Calculated properties

Formula & Symmetry & observed & Method & Remark & Result \\
\hline
Y2SrSi3O10 & P-1, triclinic & - & r2SCAN meta-GGA & - & E_above_hull 0.0 meV per atom; cohesion energy 6.72 eV/atom; ρ_calc 4.11 g/cm3 \\
USb2O6 & C2/m, monoclinic & - & r²SCAN+rVV10 & - & E_above_hull 7 meV per atom; cohesion energy 5.47 eV/atom; ρ_calc 7.26 g/cm3; formation energy with SOC -2.292 eV/atom \\
Pr4O4(PO4)Cl & Pmn21 & - & r2SCAN meta-GGA & 4f levels left out & E_above_hull 2 meV per atom; ρ_calc 5.58 g/cm3 \\
Ba2As2O5 & P21/c, monoclinic & - & r2SCAN meta-GGA & - & E_above_hull 93 meV per atom; cohesion energy 4.90 eV/atom; ρ_calc 5.24 g/cm3 \\
V2MnBaK2O8 & P-3m1, trigonal & - & r²SCAN+U & - & E_above_hull 0.0 meV per atom; ρ_calc 4.00 g/cm3 \\
CuLaBaTe2Se & Cmcm, orthorhombic & - & r²SCAN+rVV10 & - & E_above_hull 7 meV per atom; cohesion energy 4.69 eV/atom; ρ_calc 6.08 g/cm3; formation energy with SOC -1.639 eV/atom \\
calcite CaCO3 & R-3c & cohesive energy 2849.3 kJ/mol (298 K, standard enthalpy of atomisation), density 2.715 g/cm³ (calcite) & r2SCAN meta-GGA & - & E_above_hull 0.0 meV per atom; cohesion energy 6.08 eV/atom; ρ_calc 2.71 g/cm3 \\
lanthanum oxyselenide (La2O2Se) & P63/mmc, hexagonal & - & r2SCAN meta-GGA & - & E_above_hull 18 meV per atom; cohesion energy 6.59 eV/atom; ρ_calc 6.17 g/cm3 \\
Sc2O2Se & P63/mmc, hexagonal & - & r2SCAN meta-GGA & - & E_above_hull 0.0 meV per atom; cohesion energy 6.48 eV/atom; ρ_calc 4.66 g/cm3 \\
BaSi2P2 & P42mc & - & r2SCAN meta-GGA & - & E_above_hull 0.0 meV per atom; cohesion energy 4.34 eV/atom; ρ_calc 3.61 g/cm3 \\
ordered AlAs0.5P0.5 & P-4m2, tetragonal & - & r2SCAN meta-GGA & - & E_above_hull 7 meV per atom; cohesion energy 4.04 eV/atom; ρ_calc 3.06 g/cm3 \\
yttrium oxide fluoride (YOF) & Fddd, orthorhombic & YOF (phase not stated): density 5.18 g/cm³ & r2SCAN meta-GGA & - & E_above_hull 64 meV per atom; cohesion energy 6.76 eV/atom; ρ_calc 4.77 g/cm3 \\